According to rev-vdW-DF2//r2SCAN+rVV10, the reaction SiHCl2* → SiCl2* + H* (decomposition of an adsorbed fragment; the group's H moves to a surface Ge atom that is bonded to its site, and its Si atom bonds to a surface Ge atom that is bonded to its site) at neighbouring atoms of two dimers in one row (Ge-SiHCl2 and Ge-H) on otherwise adsorbate-free Ge(001)-(2×1) (2.56 nm² cell) (remark: r2SCAN+rVV10 missed its lab check on barriers; the reference surface relaxed to a lower form) has an activation barrier of 0.82 eV and a reverse barrier of 0.63 eV.
At the RPBE//r2SCAN+rVV10 level, the etch step CF4(g) → CF3 (on 3 Ni) + F (on 2 Ni) (CF4 breaking its C-F bond) on bare Ni(100) surface (0.96 nm² cell) (remark: not checked against measurements) shows an activation barrier (from the adsorbed state) of 1.64 eV, a transition-state energy (relative to the separated reactants) of 1.80 eV, a reverse barrier of 1.50 eV and an overall barrier (largest rise from any state to a later one) of 1.80 eV.
According to rev-vdW-DF2//r2SCAN+rVV10, the etch step (*Si)(*SiH)SiI2 → the surface without it + SiI2(g) (SiI2 leaving; once the site has reacted with 1 HI) on Si(110) with a monolayer of H (one on each outermost Si atom) (1.25 nm² cell) (remark: r2SCAN+rVV10 missed its lab check on barriers; its electronic state is in doubt) has an activation barrier of 1.12 eV and a reverse barrier (from the adsorbed products) of 0.94 eV.
At the RPBE//r2SCAN+rVV10 level, the reaction WF5* → WF4* + F* (further dissociation; following WF6 → WF5* + F*; the grafted W is bonded to one O of the surface) on wurtzite-structured ZnO(10-10) with no adsorbates (1.34 nm² cell) (remark: not checked against measurements) shows an activation barrier (largest rise from a minimum to a saddle) of 0.65 eV and a reverse barrier (largest rise from a minimum to a saddle) of 0.59 eV.
At the RPBE//r2SCAN+rVV10 level, the etch step (*O)3SiF + Cl2(g) → (*O)2SiClF + *OCl (Cl2 breaking the Si-O back bond) on SiO2(101) surface in the α-cristobalite phase with a silanol number of 4.9 OH/nm² (single silanols) (1.63 nm² cell) (remark: r2SCAN+rVV10 missed its lab check on barriers; a lower path may exist) shows an activation barrier (from the adsorbed state) of 3.65 eV, a transition-state energy (relative to the separated reactants) of 3.73 eV, a reverse barrier of 0.94 eV and an overall barrier (largest rise from any state to a later one) of 3.73 eV.
At the r2SCAN+rVV10 level, the reaction Si-O + HF → Si-F + H-O of one molecule with one Si-O bond in amorphous Na2Si2O5 (at one 1.57 Å bond picked for a low transition state, with the attacked Si bonded to 4 O, and the leaving O to 1 Si and 3 Na at angles of 94°, 99° and 127° to the bond) (remark: barely checked against measurements; a learned potential made the glass; other bonds change too; probably about 0.2 eV too low, to judge by coupled cluster on molecules; the search is unsure in glasses with a metal; includes the molecule's move from another atom, where it may react more easily; the attacked bond doesn't fully break; a higher saddle may lie on the way) shows an activation barrier (from the molecule's lowest state beside the bond) of 0.07 eV.
According to HSE06-D3(BJ)//r2SCAN+rVV10 with a ωB97M-V cluster correction, the etch step (*N)2SiCl2 + HF(g) → (*N)SiCl2F + *NH (HF breaking the Si-N back bond; once the site has reacted with 1 HCl; the site also has a dative bond to *NH2) on β-Si3N4(0001) with 6.0 Cl and 6.0 NH per nm² (1.50 nm² cell) (remark: r2SCAN+rVV10 missed its lab check on barriers; a barrierless path may exist; includes the relief of any strain from the step before) has an activation barrier (from the adsorbed state) of 0.49 eV, a transition-state energy (relative to the separated reactants) of 0.64 eV and an overall barrier (largest rise from any state to a later one) of 0.64 eV.
According to RPBE//r2SCAN+rVV10, the etch step (*O)SiF3 + HF(g) + HF(g) → *OH + HF(g) + SiF4(g) (HF breaking the last Si-O back bond, with a second HF as the proton's relay; once the site has reacted with 2 HF; the site also has a dative bond to *NH2) on amorphous Si2N2O surface with 1.7 NH2/nm², 3.4 OH/nm² and 3.4 NH/nm² (at the Si that starts bonded to F at 1.64, F at 1.64, F at 1.67, N at 1.75 and O at 1.77 Å, whose 1.77 Å bond breaks, 1.18 nm² cell) (remark: r2SCAN+rVV10 missed its lab check on barriers; a higher saddle may lie on the way; a proton is already shared or passed in the adsorbed state; its edge-sharing tetrahedra may be unusually reactive; one patch of a glass that a learned potential made; one site of one small amorphous model; other bonds change too; the reference surface relaxed to a lower form; the relay never takes the proton; the surface is metastable, as it has a lower form) has an activation barrier (from the adsorbed state) of 2.00 eV.
At the r2SCAN+rVV10 level, the reaction H2 → H* + H* (dissociative adsorption) on uncovered RuO2(110) surface (1.18 nm² cell) (remark: this method missed its lab check on barriers; r2SCAN+rVV10's magnetism here may be an artefact) shows an activation barrier (from the adsorbed state) of 0.38 eV, a transition-state energy (relative to the separated reactants) of -0.12 eV and a reverse barrier of 0.98 eV.
At the ωB97M-V//r2SCAN+rVV10 level, the etch step *NH + HF(g) → F (on 1 Al) + *NH-H (HF splitting its H-F bond) on AlN(10-10) with Al–OH and N–H termination, one ligand per top-layer atom (0.93 nm² cell) (remark: not checked against measurements; the surface is metastable, as it has a lower form) shows an activation barrier (from the adsorbed state) of 1.90 eV, a transition-state energy (relative to the separated reactants) of 1.22 eV and a reverse barrier of 0.24 eV.
According to r2SCAN+rVV10, the reaction Mg-O + H2 → Mg-H + H-O of one molecule with one Mg-O bond in amorphous phase of MgSiO3 (at the bond with the lowest transition state found) (remark: barely checked against measurements; a learned potential made the glass; probably about 0.2 eV too low, to judge by coupled cluster on molecules; the search is unsure in glasses with a metal; a higher saddle may lie on the way) has an activation barrier (from the molecule's lowest state beside the bond) of 0.84 eV.
At the rev-vdW-DF2//r2SCAN+rVV10 level, the reaction O-H* + O-GaEt2* → (O)2GaEt* + C2H6 (later ligand exchange; following O-H* + GaEt3 → O-GaEt2* + C2H6; the grafted Ga is bonded to two O of the surface) on amorphous InGaZnO4 with 6.9×10¹⁴ OH/cm² (1.16 nm² cell) (remark: r2SCAN+rVV10 missed its lab check on barriers; a higher saddle may lie on the way; a lower path may exist; one patch of a glass that a learned potential made) shows an activation barrier of 1.58 eV and a reverse barrier (from the adsorbed products) of 0.70 eV.
At the HSE06-D3(BJ)//r2SCAN+rVV10 level, the reaction O-H* + B(OiPr)3 → O-B(OiPr)2* + iPrOH (first ligand exchange) on hydroxylated α-Al2O3(0001), with 15.3 bridging OH per nm² (1.37 nm² cell) (remark: r2SCAN+rVV10 missed its lab check on barriers; a higher saddle may lie on the way; a lower path may exist) shows an activation barrier (from the adsorbed state) of 1.40 eV, a transition-state energy (relative to the separated reactants) of 0.39 eV, a reverse barrier (from the adsorbed products) of 1.33 eV and an overall barrier (largest rise from any state to a later one, desorption included) of 1.40 eV.
At the HSE06-D3(BJ)//r2SCAN+rVV10 level, the ligand transfer F* + Ga(CH3)3 → CH3* + GaF(CH3)2, which hands CH3 to a top Al atom (originally bonded to 6 F) on (01-12) surface of α-AlF3 at its hexacoordinate site (1.92 nm² cell) (remark: r2SCAN+rVV10 missed its lab check on barriers; a higher saddle may lie on the way; the barrier may be largely the molecule's release from another site; the saddle may be that of another motion) shows an activation barrier (from the adsorbed state) of 1.40 eV, a transition-state energy (relative to the separated reactants) of 0.05 eV and a reverse barrier (from the adsorbed products) of 1.54 eV.
According to r2SCAN+rVV10, the reaction O-H* + WF6 → O-WF5* + HF (first ligand exchange) on hydroxylated bixbyite Y2O3(111) (3.1 bridging OH nm⁻²) (1.94 nm² cell) (remark: this method missed its lab check on barriers; a higher saddle may lie on the way; a more strongly bound state lies off this path; other bonds change too) has an activation barrier (from the adsorbed state) of 1.58 eV.
At the PBE0-D3(BJ) on r2SCAN+rVV10 geometries level, the reaction Zn-O + H2O → Zn-OH + H-O of one molecule with one Zn-O bond in amorphous phase of ZnSnO3 (at the bond with the lowest transition state found) (remark: barely checked against measurements; a learned potential made the glass; probably about 0.2 eV too low, to judge by coupled cluster on molecules; the search is unsure in glasses with a metal) shows an activation barrier (from the molecule's lowest state beside the bond) of 0.48 eV.
At the r2SCAN+rVV10 level, the ligand transfer F* + SiCl(CH3)3 → Cl* + SiF(CH3)3, which hands Cl to a top In atom (originally bonded to 6 F) on InF3(01-12) (1.17 nm² cell) (remark: this method missed its lab check on barriers) shows an activation barrier (from the adsorbed state) of 0.29 eV, a transition-state energy (relative to the separated reactants) of -0.20 eV and a reverse barrier (from the adsorbed products) of 1.09 eV.
At the r2SCAN+rVV10 level, the reaction PH3(g) → PH2* + H* (dissociative adsorption; PH2 goes to the Si atom and H to the Ge atom) at the two atoms of one dimer (bare Si and bare Ge) on clean (2×1)-reconstructed Si0.5Ge0.5(001) under −2.0% epitaxial strain, matched to Si (2.36 nm² cell) (remark: this method missed its lab check on barriers; one random arrangement of the alloy) shows an activation barrier (from the adsorbed state) of 0.86 eV, a transition-state energy (relative to the separated reactants) of -0.41 eV and a reverse barrier of 1.44 eV.
According to RPBE//r2SCAN+rVV10, the ligand transfer F* + GaCl3 → Cl* + GaFCl2, which hands Cl to a top Zr atom (originally bonded to 6 F) on beta-ZrF4 (100) (1.54 nm² cell) (remark: r2SCAN+rVV10 missed its lab check on barriers; a higher saddle may lie on the way) has an activation barrier (from the adsorbed state) of 0.56 eV, a transition-state energy (relative to the separated reactants) of 0.68 eV, a reverse barrier (from the adsorbed products) of 0.12 eV and an overall barrier (largest rise from any state to a later one, desorption included) of 0.72 eV.
At the rev-vdW-DF2//r2SCAN+rVV10 level, the reaction AlCl3 → AlCl2* + Cl* (dissociative adsorption) on bare TiN(100) (1.16 nm² cell) (remark: r2SCAN+rVV10 missed its lab check on barriers; its electronic state is in doubt) shows an activation barrier (from the adsorbed state) of 1.15 eV.
According to ωB97M-V//r2SCAN+rVV10, the ligand transfer F* + SiHCl(CH3)2 → H* + SiFCl(CH3)2, which hands H to a top In atom (originally bonded to 3 O and 3 F) on fluorinated bixbyite In2O3(111) with 3.4 F/nm² (1.78 nm² cell) (remark: r2SCAN+rVV10 missed its lab check on barriers; the reagent may bind far more strongly at the surface's O) has an activation barrier (from the adsorbed state) of 0.99 eV and an overall barrier (largest rise from any state to a later one, desorption included) of 0.99 eV.
According to r2SCAN+rVV10, the etch step (*Si)3CH + OH(g) → (*Si)3C• + H2O(g) (OH• taking H) on H-saturated 4H-SiC(000-1), where each top C atom holds one H (0.98 nm² cell) (remark: this method missed its lab check on barriers; no saddle was found; on the hexagonally stacked one of this polytype's two terraces; semilocal DFT tends to lower or remove radicals' barriers) has an activation barrier (from the start of the path) of 0.00 eV and an overall barrier (largest rise from any state to a later one, desorption included) of 0.32 eV.
At the ωB97M-V//r2SCAN+rVV10 level, the ligand transfer F* + SiCl3(CH3) → Cl* + SiFCl2(CH3), which hands Cl to a top Sc atom (originally bonded to 5 F) on fivefold site of ScF3(100) (1.62 nm² cell) (remark: r2SCAN+rVV10 missed its lab check on barriers; the barrier may be largely the molecule's release from another site) shows an activation barrier (from the adsorbed state) of 0.27 eV, a transition-state energy (relative to the separated reactants) of -0.55 eV and a reverse barrier (from the adsorbed products) of 0.48 eV.
According to rev-vdW-DF2//r2SCAN+rVV10, the reaction TiCl4 → TiCl3* + Cl* (dissociative adsorption) on bare Pd(111) surface (1.05 nm² cell) (remark: r2SCAN+rVV10 missed its lab check on barriers; its electronic state is in doubt) has an activation barrier (from the adsorbed state) of 0.14 eV, a transition-state energy (relative to the separated reactants) of -1.49 eV, a reverse barrier of 0.26 eV and an overall barrier (largest rise from any state to a later one) of 0.14 eV.
At the r2SCAN+rVV10 level, the reaction Ge-Ge + NH3 → Ge-NH2 + H-Ge of one molecule with one Ge-Ge bond in amorphous phase of GeSe (at one 2.64 Å bond picked as typical, with the attacked Ge bonded to 2 Se and 1 Ge, and the leaving Ge to 2 Se and 2 Ge at angles of 109°, 111° and 131° to the bond) (remark: barely checked against measurements; a learned potential made the glass; other bonds change too; probably about 0.2 eV too low, to judge by coupled cluster on molecules) shows an activation barrier (from the molecule's lowest state beside the bond) of 1.93 eV.
According to r2SCAN on r2SCAN+rVV10 geometries, the reaction Si-O + CH3OH → Si-OCH3 + H-O of one molecule with one Si-O bond in non-crystalline SiO2 with 1 mol of OH per 6 mol of Si (simulation cell Si36O75H6) (at the bond with the lowest transition state found) (remark: barely checked against measurements; the glass is a bond-switching model; probably about 0.2 eV too low, to judge by coupled cluster on molecules) has an activation barrier (from the molecule's lowest state beside the bond) of 0.74 eV.
At the r2SCAN on r2SCAN+rVV10 geometries level, the reaction La-O + H2O → La-OH + H-O of one molecule with one La-O bond in amorphous phase of La2Hf2O7 (at one 2.5 Å bond picked for a low product, with the attacked La bonded to 7 O, and the leaving O to 2 Hf and 1 La at angles of 105° and 108° to the bond) (remark: barely checked against measurements; a learned potential made the glass; other bonds change too; probably about 0.2 eV too low, to judge by coupled cluster on molecules; the search is unsure in glasses with a metal; next to no barrier is left with zero-point energy; the attacked bond doesn't fully break) shows an activation barrier (from the molecule's lowest state beside the bond) of 0.12 eV.
At the rev-vdW-DF2//r2SCAN+rVV10 level, the etch step *MoOCl2 + *Cl → MoOCl3(g) (the Mo is an adatom, and takes Cl from the terrace) on Mo(110) with 5.4×10¹⁴ Cl/cm² on its terrace (1.12 nm² cell) (remark: not checked against measurements; a structure isn't fully relaxed; the saddle may be that of another motion) shows an activation barrier of 0.38 eV.
According to RPBE//r2SCAN+rVV10, the reaction Te(C2H5)2(g) → TeC2H5* + C2H5* (dissociative adsorption; TeC2H5 goes to the Ga atom and C2H5 to the As atom) at two bonded surface atoms (bare Ga and bare As) on clean GaAs(110) surface (1.35 nm² cell) (remark: r2SCAN+rVV10 missed its lab check on barriers) has an activation barrier (from the adsorbed state) of 1.70 eV, a transition-state energy (relative to the separated reactants) of 1.41 eV and a reverse barrier of 1.65 eV.
According to RPBE//r2SCAN+rVV10, the reaction O-H* + O-ZrCl3* → (O)2ZrCl2* + HCl (later ligand exchange; following O-H* + ZrCl4 → O-ZrCl3* + HCl; the grafted Zr is bonded to one O and two OH of the surface) on hydroxylated hexagonal La2O3(0001) at a coverage of 10.0 OH per nm² (1.20 nm² cell) (remark: r2SCAN+rVV10 missed its lab check on barriers; a lower path may exist; may be largely strain; other bonds change too) has an activation barrier of 1.60 eV and a reverse barrier (from an intermediate) of 1.01 eV.
According to RPBE//r2SCAN+rVV10, the reaction Cl* + H* → HCl(g) (recombinative desorption) at two top atoms that face each other across a trough (In-Cl and Sb-H) on otherwise clean InSb(110) (1.80 nm² cell) (remark: r2SCAN+rVV10 missed its lab check on barriers) has an activation barrier of 0.41 eV, a reverse barrier (from the adsorbed products) of 0.13 eV and an overall barrier (largest rise from any state to a later one, desorption included) of 0.41 eV.
According to ωB97M-V//r2SCAN+rVV10, the reaction AsH3(g) + H* → AsH2* + H2(g) (exchange with a surface group; the two bonds swap partners) at a surface Sn atom next to Ge on H-covered Ge(001)-2×1 (2.56 nm² cell) (remark: not checked against measurements) has an activation barrier (from the adsorbed state) of 1.98 eV, a transition-state energy (relative to the separated reactants) of 1.73 eV, a reverse barrier (from the adsorbed products) of 2.41 eV and an overall barrier (largest rise from any state to a later one, desorption included) of 1.98 eV.